| Compound | System | Functional | Remark | Result |
|---|---|---|---|---|
| aqueous oxidation of the Si-Si bond of SiH2(SiH3)-SiH3 (a cluster model of silicon) by H2O2 with H3O⁺ | one-step oxidation by 1 molar preassociated etchant with 3 added explicit waters | ωB97M-V/SMD//B3LYP-D4 | this method missed its lab check; probably too high, as this functional overestimates saddles with a long O-O bond | electronic energy of the transition state relative to the separated reactants (2 Si-O bonds form, Si-Si breaks, O-O breaks and 2 H transfers) 97.4 kJ/mol |
| the aqueous oxidation of the Ge-Ge bond of GeH(SiH3)2-GeH3 (a cluster model of SiGe) by H2O2 | 3 further explicit waters, etchant at 1 mol/L, one-step oxidation | ωB97M-V/SMD//B3LYP-D4 | this method missed its lab check; probably too high, as this functional overestimates saddles with a long O-O bond | electronic energy of the transition state relative to the separated reactants (2 Ge-O bonds form, Ge-Ge breaks, O-O breaks and 4 H transfers) 135.3 kJ/mol |
| aqueous cleavage of the Sn-O bond of Sn(CH3)(OH)2-OSn(OH)2CH3 (a cluster model of a tin-oxo resist) by OH⁻ | 1 M etchant, +3 explicit H2O, hydrolytic cleavage | ωB97M-V/SMD//B3LYP-D4 | this method missed its lab check; no saddle was found, so a constrained structure stands in for it; includes the metal's uptake of water; the metal may hold too few waters; forms with a further bridge, which can be much lower, were left out | electronic activation energy ΔE‡ for breaking the Sn–O bond, referenced to infinitely separated reactants -105.3 kJ/mol |
| Si–Si bond cleavage by water in the Si cluster model Si(SiH₃)₂(OH)-SiH₃ in the aqueous phase | no further explicit waters, etchant at 1 mol/L, direct path with no adduct | ωB97M-V/SMD//B3LYP-D4 | this method missed its lab check | electronic energy of the transition state relative to the separated reactants (Si-O forms, Si-Si breaks and H transfer) 115.2 kJ/mol; electronic energy of the exit-channel complex relative to the separated-reactant asymptote -95.6 kJ/mol |
| HO₂⁻ oxidation of the germanium–hydrogen bond of GeH(GeH₃)₂-H, a cluster representing germanium, in aqueous medium | no further explicit waters, etchant at 1 mol/L, one-step oxidation | ωB97M-V/SMD//B3LYP-D4 | this method missed its lab check; probably too high, as this functional overestimates saddles with a long O-O bond; with so few waters the separated reactants lie too high, so the etchant seems too reactive | electronic energy of the transition state relative to the separated reactants (Ge-O forms, H-O forms, Ge-H breaks and O-O breaks) 90.3 kJ/mol |
| the aqueous oxidation of the Ge-H bond of Ge(SiH3)2(OH)-H (a cluster model of SiGe) by H2O2 | 3 further explicit waters, etchant at 1 mol/L, one-step oxidation | ωB97M-V/SMD//B3LYP-D4 | this method missed its lab check; probably too high, as this functional overestimates saddles with a long O-O bond | electronic energy of the transition state relative to the separated reactants (Ge-O forms, H-O forms, Ge-H breaks, O-O breaks and 3 H transfers) 107.7 kJ/mol |
| aqueous-phase Si–Br bond breaking induced by the OH⁻ ion in SiH(SiH₃)₂–Br (model cluster for halogen-etched silicon) | reactants plus 3 explicit H2O, etchant conc. 1 M, direct non-adduct route | ωB97M-V/SMD//B3LYP-D4 | this method missed its lab check; no saddle was found, so a constrained structure stands in for it | electronic energy of the transition state relative to the separated reactants (Si-O forms, Si-Br breaks and H transfer) -24.4 kJ/mol |
| the aqueous cleavage of the Si-Br bond of SiH3-Br by OH⁻ | 3 further explicit waters, etchant at 1 mol/L, direct path with no adduct | ωB97M-V/SMD//B3LYP-D4 | this method missed its lab check; no saddle was found, so a constrained structure stands in for it | electronic energy of the transition state relative to the separated reactants (Si-O forms, Si-Br breaks and H transfer) -17.7 kJ/mol |